{"formula": "hydroxylated m-HfO2(001) at a bridging OH coverage of 7.6 nm⁻²", "case": "Hf atom (in C7H12HfNO; bonded to O, N and 5 C, and to 3 O of the surface) of the adsorbed product of the step O-Hf(C5H5)(NMe2)2* + H2O → O-Hf(C5H5)(NMe2)(OH)* + HNMe2 (earlier: HfCp(NMe2)3 binds at O-H and loses NMe2 as HNMe2), coverage 0.95 per nm²", "xc": "r2SCAN on r2SCAN+rVV10 geometries", "remark": "the product may have lower forms", "ground-state Bader charge of Hf [e]": 2.47, "net Bader charge of the core-ionized hafnium atom, core-hole charge included [e]": 2.48, "extra electrons in the adsorbate's Bader volumes with the core hole relative to the ground state (overestimate of charge transfer)": 0.40}
{"formula": "HfZrO4", "sg": "Pc", "case": "Sc on Hf's site next to Y on Hf's site, polar orthorhombic phase, Hf and Zr in alternate (001) planes, charge -1, spin 1/2, about C1 symmetry, nucleus: O with 1 Hf at 2.08 Å, 1 Sc at 2.19 Å, 1 Zr at 2.22 Å and 1 O at 2.33 Å, 2.33 Å from the atom with the most spin", "xc": "DD-PBE0 on HSE06 geometries", "remark": "this charge is never the stable one", "isotropic ¹⁷O hyperfine constant A_iso [MHz]": -52.1, "¹⁷O anisotropic hfi parameter (A∥ − a)/2 [MHz]": -64.9, "oxygen-17 quadrupole coupling constant (QCC) [MHz]": -6.06, "net spin within the atom's Voronoi cell [electrons]": 0.406}
{"formula": "amorphous In-Ga-Zn-O (In:Ga:Zn = 1:4:1)", "case": "Ga atom (bonded to 5 O; 2.80 Å from the defect) at interstitial H (charge +1; as a hydroxyl; nearest metals Ga at 2.5 Å, Ga at 2.5 Å, Ga at 2.8 Å, Ga at 2.8 Å and In at 3.0 Å)", "xc": "LAK on r2SCAN geometries", "remark": "such values missed their lab check; a learned potential made the glass", "gallium-71 quadrupolar coupling C_Q [MHz]": -9.5}
{"formula": "single Ar atom on a freestanding h-BN monolayer with one B vacancy", "case": "at the transition state for passing through", "xc": "r2SCAN+rVV10", "pore widening as mean in-plane displacement of the nearest B atoms away from the guest [Å]": 0.07}
{"formula": "Sn-doped polar orthorhombic HfO2 (Pca2₁) with Sn on 6.25% of cation sites", "case": "(111) film at +2% biaxial strain, one quasi-random Hf30Sn2O64 cell, uniform polarization reversal through the tetragonal structure", "xc": "LDA", "remark": "the same calculation in r2SCAN+rVV10 missed its lab check; the tetragonal structure is distorted; real films switch at far lower fields", "intrinsic coercive field from max. dE/dP along the path, forward switching [MV/cm]": 13.4, "homogeneous-switching coercive field from the path's steepest slope, backward [MV/cm]": 18.1}
{"formula": "lattice diffusion of Mn in Rh", "xc": "RPBE", "remark": "the same calculation in r2SCAN missed its lab check", "Qd, including any defect formation [eV]": 3.33}
{"formula": "zirconium nitride", "sg": "Fm-3m", "case": "freestanding nanowire (growth direction [100], diameter 1.03 nm), 32 atoms per repeat, as Zr16N16", "xc": "RPBE on rescaled r2SCAN geometries", "DOS at EF [states/(eV atom)]": 0.610}
{"formula": "Si40C44H60 model of a-SiC:H at 42 at% H", "case": "reaction Si-Si + HBr → Si-Br + H-Si of one molecule with one Si-Si bond, lowest found in a search over such bonds", "xc": "r2SCAN on r2SCAN+rVV10 geometries", "remark": "barely checked against measurements; the glass is a bond-switching model; probably about 0.2 eV too low, to judge by coupled cluster on molecules", "ETS (vs. free gas + empty glass) [eV]": 1.61}
{"formula": "β-Si3N4(0001) with 6.0 NH2 and 6.0 NH per nm²", "case": "band of the N-H stretch of hydrogen-bonded NH bonded to two Si (one mode per cell) at the reacting site after the step N-H* + B2H6 → N-B2H5* + H2, 1.5 nm² cell", "xc": "rev-vdW-DF2", "remark": "such values missed their lab check in r2SCAN+rVV10; the product may have lower forms", "ν̃_harm [cm^-1]": 3175}
{"formula": "wurtzite GaN co-doped with Ca (8.33% of cation sites) and Hf (8.33% of cation sites)", "case": "(0001) film at 0% biaxial strain, one quasi-random Ga40Ca4Hf4N48 cell, uniform polarization reversal through the layered hexagonal structure", "xc": "PBEsol", "remark": "the same calculation in r2SCAN+rVV10 missed its lab check; real films switch at far lower fields", "intrinsic coercive field from max. dE/dP along the path, forward switching [MV/cm]": 33.3, "homogeneous-switching coercive field from the path's steepest slope, backward [MV/cm]": 32.2}
{"formula": "amorphous Ga2O3", "case": "O atom (bonded to 3 Ga; 2.60 Å from the defect) at interstitial H (charge -1; as H on metal; nearest metals Ga at 1.6 Å, Ga at 2.8 Å, Ga at 2.9 Å, Ga at 3.0 Å and Ga at 3.2 Å)", "xc": "HSE06 on r2SCAN geometries", "remark": "such values missed their lab check; a learned potential made the glass; usually not the lowest form at this charge", "¹⁷O quadrupole coupling C_Q (eQV_zz/h) [MHz]": 5.74}
{"formula": "pristine monoclinic ZrO2(-111)", "case": "C atom (bonded to H and 3 F) of intact adsorbed CHF3, coverage 0.75 per nm²", "xc": "r2SCAN ΔSCF on r2SCAN+rVV10 geometries", "remark": "not checked against measurements; less sure, as electrons probably drifted into a level that the hole pulls down", "C 1s core-electron binding energy shift (ΔCEBE) from C attached to H and 3 F in gaseous CHF3 [eV]": -1.21, "final-state (screening) contribution to the C 1s binding-energy shift relative to C bonded to H and 3 F in gaseous CHF3 [eV]": -1.66}